mBEEF gives CoGe2 (C2/m) (remark: doubtful: it includes the strain energy of another functional's geometry) an E − E(I4/mcm) of -0.53 meV per atom.